[r2SCAN+rVV10] a-Zn2SiO4, reaction Zn-O + HF → Zn-F + H-O of one molecule with one Zn-O bond, at a 1.95 Å Zn–O bond taken as representative, attacked Zn coordinated to 4 O, leaving O to 1 Si and 2 Zn at angles of 109° and 135° to the bond, IS with the molecule adjacent (remark: a learned potential made the glass): net atomic charge on the attacked Zn (Bader) = 1.37 e, q_Bader(leaving O) = -1.47 e, Bader effective charge of the F atom originating from the molecule = -0.80 e, q_Bader(transferred H) = 0.71 e